DFT results

LiCa2AgCl6 (R3), +1% biaxial strain in the (0001) plane
functional: DFT (PBEsol)
remark: doubtful
hole effective mass mh* harmonically averaged over directions: 3.382 m_e

GeSc2S4 (Cccm)
functional: DFT-LDA
hole effective mass mh* harmonically averaged over directions: 1.128 m_e

moganite (SiO2) (C2/c), +3% uniaxial strain along [100]
functional: r2SCAN meta-GGA
remark: doubtful
hole effective mass mh* harmonically averaged over directions: 3.772 m_e

BaMn₂O₈ (P-3m1)
functional: r²SCAN+D3(BJ)
remark: doubtful
hole effective mass mh* harmonically averaged over directions: 3.069 m_e

β-NaFeO2-type MgSiN₂
functional: mBJ
hole effective mass mh* harmonically averaged over directions: 1.661 m_e

Mg2PbSnSe4 (P2/m)
functional: TPSS
hole effective mass mh* harmonically averaged over directions: 0.262 m_e

Ca₂MnS₃ (P-3m1)
functional: DFT (PBEsol)
remark: not the ground state
hole effective mass mh* harmonically averaged over directions: 0.522 m_e
Hill-averaged shear modulus GH: 39.32 GPa
modulus of elasticity (Hill average): 99.36 GPa
C11: 119.9 GPa
C12: 46.13 GPa
C13: 45.59 GPa

BaCuSbTe3 (P21/m)
functional: SG4
hole effective mass mh* harmonically averaged over directions: 0.775 m_e